Calculated properties

Q: What does GFN1-xTB (tight binding) give for ordered Sn0.25Si0.25Ge0.5 (P-4m2, no. 115)?
A: The bulk modulus is 72 GPa.

Q: What does PBE+D3(BJ) give for a nanosheet of zirconium nitride bromide (R-3m, no. 166) (3-layer)?
A: The theoretical band gap is 1.50 eV.

Task: estimate the GGA-PBE result for the (11-20) facet of ordered Ga0.25In0.75As (R3m, no. 160) (film 8.6 angstroms in thickness).
Answer: surface energy 0.42 J/m²

Q: What does GGA-PBE give for CuO (P42/mmc)?
A: The lattice constant a is 2.944 Å and the lattice constant c is 5.160 Å.

Q: What does r²SCAN give for the (11-20) facet of copper indium scandium oxide (Cu2InScO4) (P-3m1, no. 164) (film 6.5 angstroms in thickness)?
A: The electron affinity is 3.68 eV.

Task: estimate the DFT-LDA result for a nanosheet of antimony telluride (R-3m, no. 166) (3-layer).
Answer: electron affinity 4.59 eV

Q: What does GGA-PBEsol give for a neutral Ti-on-Al antisite defect (Ti(Al)) in Ti-Cu-Al compound Ti2CuAl (P4/mmm, no. 123) (32 atoms per supercell)?
A: The mean outward shift of the defect site's first shell of neighbours is 0.030 Å and the largest shift of a host atom is 0.071 Å.

Task: estimate the GGA-PBEsol result for Si at the Sb position (Si(Sb)) in pyrite-type gold diantimonide (substituted fraction x = 1/16).
Answer: density of states within about 0.4 eV of the Fermi level 0.403 states/eV per atom

Q: What does HSE06@PBE give for the (010) facet of indium gallium aluminum arsenide (In2GaAlAs4) (Cm, no. 8) (film 8.3 angstroms in thickness)?
A: The theoretical band gap is 1.69 eV.

Q: What does GGA-PBEsol give for the (010) facet of Ga3Al2As4Sb (Imm2, no. 44) (film 4.1 angstroms in thickness)?
A: The electron affinity is 3.71 eV.

Task: estimate the GGA-PBE result for the (010) facet of magnesium cadmium zinc oxide (MgCdZn2O4) (Cm, no. 8) (film 5.1 angstroms in thickness).
Answer: mean distance to the nearest neighbour 1.952 Å, distance between the film's outermost nuclei 3.625 Å and shortest distance between two atoms 1.876 Å

Q: What does r²SCAN give for Ta at the Mo position (Ta(Mo)) (site 1 of 2) in ordered W0.5Mo0.5N (P3m1, no. 156) (Ta doping level: 12.5%)?
A: The density of states within about 0.4 eV of the Fermi level is 0.339 states/eV per atom.

Task: estimate the SevenNet-l3i5 (machine-learned potential) result for the (110) facet of Mg-Sc-Al compound MgSc2Al (Fm-3m, no. 225) (film 9.7 angstroms in thickness).
Answer: surface energy 0.89 J/m²

Task: estimate the r²SCAN result for Ti substituting for Zr in ZrNb2CN2 (C2/m) (1 in 5).
Answer: density of states within about 0.4 eV of the Fermi level 0.375 states/eV per atom

Q: What does GGA-PBE give for a nanosheet of HfSSe?
A: The ionization potential is 6.71 eV.

Task: estimate the GGA-PBEsol result for Al3InB2N6 (P1, no. 1).
Answer: mean distance from B to its 4 nearest neighbours 1.611 Å

Task: estimate the r2SCAN+SOC result for zinc blende tantalum carbide.
Answer: density of states within about 0.2 eV of the Fermi level 0.323 states/eV per atom and mean Fermi velocity 7.487 10⁵ m/s

Q: What does GGA-PBEsol give for Hf2SnGeO8 (Pm, no. 6)?
A: The mean electron effective mass is 0.43 electron masses.

Task: estimate the GGA-PBE result for the (111) facet of L12 VIr3 (film 4.4 angstroms in thickness).
Answer: work function 4.88 eV

Task: estimate the GGA-PBEsol result for Ti2CN (P4/mmm, no. 123).
Answer: density of states within about 0.2 eV of the Fermi level 0.306 states/eV per atom and mean Fermi velocity 6.123 10⁵ m/s

Q: What does GGA-PBE give for the (111) facet of potassium telluride (Fm-3m, no. 225) (film 4.8 angstroms in thickness)?
A: The electron affinity is 1.47 eV.

Q: What does HSE give for the (11-20) facet of ordered Hg0.5Zn0.5Te (R3m, no. 160) (film 8.9 angstroms in thickness)?
A: The electron affinity is 3.68 eV.

Task: estimate the GGA-PBE result for Si3C5 (P-43m, no. 215).
Answer: volume 9.3 Å³ per atom

Task: estimate the GGA-PBE result for the (010) facet of lithium niobium oxide (LiNb2O5) (Pmmn, no. 59) (film 6.1 angstroms in thickness).
Answer: work function 3.08 eV

Task: estimate the HSE06@PBE result for Sr4MgZnN4 (Cmmm).
Answer: theoretical smallest direct gap 1.045 eV

Task: estimate the PET-OMat-S (machine-learned potential) result for indium gallium aluminum sulfide (InGaAl2S6) (R3, no. 146).
Answer: transverse speed of sound in a polycrystal 3.114 km/s and elastic Debye temperature 388.4 K

Task: estimate the GGA-PBEsol result for the (110) facet of α-thorium disilicide (film 4.3 angstroms in thickness).
Answer: work function 3.71 eV

Task: estimate the GLLB-SC result for a sheet of WSeTe (P-3m1) (3 layers).
Answer: theoretical smallest direct gap 1.643 eV

Q: What does MACE-MPA-0 (machine-learned potential) give for mercury magnesium zinc selenide (HgMgZnSe3) (P1, no. 1)?
A: The volume is 27.1 Å³ per atom.

Task: estimate the PBE+D3(BJ) result for As substituting for S (site 4 of 4) in WMoS2Te2 (Pm) (25% As) (remark: doubtful: the average over energy may be far from the value at the Fermi level itself, and can even change the other way).
Answer: density of states within about 0.4 eV of the Fermi level 0.355 states/eV per atom

Q: What does GGA-PBE give for a neutral Nb-on-Ti antisite in ZrTiNbN3 (I4mm) (under -1% of biaxial strain in the (001) plane, 30-atom cell)?
A: The density of states within about 0.4 eV of the Fermi level is 0.389 states/eV per atom.

Q: What does GGA-PBEsol give for wurtzite aluminum nitride?
A: The hole mass (harmonic mean over directions) is 0.646 m_e.